MnZnGa$_{4}$O$_{8}$ (space group F$\bar{4}$3m)
functional: HSE06 hybrid DFT
ρ: 5.890 g/cm3
average nearest-neighbor distance: 1.995 angstrom
cell parameter a: 8.409 angstrom
average distance from Zn to its 4 nearest neighbors: 1.997 angstrom
average distance from Mn to its 4 nearest neighbors: 2.024 angstrom